First-principles data

formula, symmetry, system, functional, remark, result, experiment
TiTaNbC3, Imm2, -, PET-OMat-S (machine-learned potential), -, volume 11.0 Å³ per atom, -
V4ZnC2P, P-6m2, -, r2SCAN, -, formation energy -0.64 eV per atom, -
rutile GeO2, P42/mnm, +1.8% shear strain between [001] and [100], LDA, doubtful: the cell may not be fully relaxed, calculated smallest direct gap 1.733 eV, "unstrained GeO2 (rutile, P42/mnm): band gap = 4.68 eV"
SrPbHg2O2S2, P3m1, -, rev-vdW-DF2, -, volume 22.7 Å³ per atom, -